DFT results

| crystal | system | theory | remark | adsorption energy (negative if bound) [eV] |
|---|---|---|---|---|
| EtCOOH adsorbed on α-cristobalite SiO2(101) with 4.9 single silanols per nm² | coverage 0.61 per nm², intact | r2SCAN+rVV10 | this method missed its lab check | -0.99 |